Calculated properties

Within DFT (PBEsol), Au1 Cu1 Pd1 Sn2 (11-20) [#156] (6.6 Å film) is found to have a vacuum work function of 4.54 eV.
Within r2SCAN meta-GGA, substitutional F on the O site in tetragonal GeO2 (25% F) (remark: doubtful) is found to have a mean dopant-site bond length (CN = 3) of 2.264 Å.
Within N12, Pd4 V1 W1 [#123] is found to have a N(E) within ~0.2 eV of E_F of 0.908 states/eV per atom.
Within r2SCAN meta-GGA, Al2 Cs2 O7 Sb2 (10-10) [#164] (9.9 Å film) is found to have an E_vac − E_CBM of 2.69 eV.
Within r2SCAN meta-GGA, a neutral Sn antisite on the Ga site in Ga2 O6 Sn1 Zn1 [#164] (40-atom cell, from the pure elements) (remark: doubtful) is found to have a formation energy E_f of 2.21 eV.
Within DFT (PBEsol), SrSc2SnO6 [R3] is found to have a volume of 12.7 Å^3/atom.
Al1 Bi2 Ga1 (11-20) [#160] (6.7 Å film) was studied in DFT-LDA, where its vacuum work function equals 4.46 eV.
C4 Ti3 W1 [#139] was studied in r2SCAN meta-GGA, where its N(E) within ~0.2 eV of E_F equals 0.278 states/eV per atom.